Computed values

zinc-blende BeSe (-2.4% biaxial strain in the (111) plane) was studied in CAM-B3LYP, where its lowest zone-centre optic mode frequency (negative when imaginary) equals 519.5 cm^-1.

Within PET-OMat-S (machine-learned potential), rhombohedral InGa$_4$N$_5$ [R3m, No. 160] is found to have a lowest zone-centre optic mode frequency (negative when imaginary) of 69.84 cm^-1.

Within GGA-PBEsol, rhombohedral Hg$_4$CdSeTe$_4$ [R3m, No. 160] (+3.6% shear strain between [11-20] and [0001]) is found to have a lowest zone-centre optic mode frequency (negative when imaginary) of 15.60 cm^-1.

HfIrRh2 [P4/mmm] was studied in PET-OMAD-S (machine-learned potential), where its lowest zone-centre optic mode frequency (negative when imaginary) equals 120.9 cm^-1.